With SOGGA, we obtain for Hg2Cd3S3Se2 (R3m) (remark: doubtful: it includes the strain energy of another functional's geometry) a ΔHf of -0.38 eV/atom. Calculations on Cs4KCuO2S (P4/mmm) with DFT (PBEsol) (remark: doubtful) yield an orientationally averaged effective hole mass (harmonic average) of 1.955 m₀.